Calculated properties

According to r2SCAN, Hf2AlGe3 (space group Amm2) has a g(EF) of 0.23 per eV per atom. At the r²SCAN shifted to the HSE06 gap level, NaBeAsO4 (space group I-4) shows an ordinary refractive index at 589 nm of 1.63 and a refractive index along the c axis at 589 nm of 1.62. At the r²SCAN+U level, EuFeP2O7 (space group P-1) shows a fully spin-polarised energy range at the top of the valence band of 4.16 eV and an energy separation between the spin-up and spin-down conduction band minima of 0.52 eV. At the r2SCAN level, Am2CrGa6 (space group Fm-3m) shows an unscreened Drude plasma frequency ħω_p of 2.65 eV, an energy of the lowest-lying plasmon of 13.79 eV, a percentage of solar radiation absorbed by an opaque slab of 44 %, a daylight transmission at 10 nm thickness of 21 % and an absorptive part ε2 of the interband dielectric function averaged from 800 to 2500 nm of 33. According to r2SCAN, ScCoIn5 (space group P4/mmm) has an absorption cross section per particle volume (C_abs/V) for a small sphere immersed in water, 400 to 700 nm of 11 μm²/μm³ and an absorption cross section per particle volume (C_abs/V) for a small sphere immersed in water, 700 to 1350 nm of 4.4 μm²/μm³. According to r²SCAN+rVV10, Rb2TiTeSe2 (space group C2/m) has a 4p-projected electron count per Rb site in the occupied bands of 6.0, a centre of gravity of the occupied Rb 4p states with respect to the top of the valence band of -10.52 eV, a 3d-projected electron count per Ti site in the occupied bands of 2.7, a centre of gravity of the occupied Ti 3d states with respect to the top of the valence band of -1.75 eV, a 5s-projected electron count per Te site in the occupied bands of 1.8 and a centre of gravity of the occupied Te 5s states with respect to the top of the valence band of -9.33 eV. According to r2SCAN, Tl2CrHf2S6 (space group C2/m) has an electron effective mass for density of states calculations of 1.9 m0, an electron effective density of states (Nc) at 300 K of 6.4e+19 cm^-3, a gap to the next-higher conduction band in the same spin channel of 0.12 eV, a hole effective mass mh* of 1.9 m0, a m*_DOS,h of 3.4 m0 and an effective density of states in the valence band at 300 K of 1.6e+20 cm^-3. At the r²SCAN+rVV10 level, C2H8NO5P (space group P21/c) shows a first-neighbor distance r(H–N) of 1.02 Å, a first-neighbor distance r(H–O) of 1.02 Å, a first-neighbor distance r(C–H) of 1.09 Å, a first-neighbor distance r(C–O) of 1.22 Å and a first-neighbor distance r(P–O) of 1.50 Å.